compound	space group	system	method	remark	direction-averaged hole mass m$_{h}$ (harmonic mean) [m₀]
Cd$_{5}$ZnS$_{5}$Se	P2, #3	-	PBEsol	-	0.294
aluminum orthoniobate	P$\bar{4}$m2, #115	keeping the ScNbO$_{4}$ lattice	PBE	-	1.014
Hf2Sn2TeS3Se4	-	sheet, +1% biaxial strain in its plane	PBE	doubtful: the gap is so narrow that the bands may be inverted	0.357
ordered AlP$_{0.5}$As$_{0.5}$	Pmn2$_{1}$, #31	-	r2SCAN	doubtful	0.456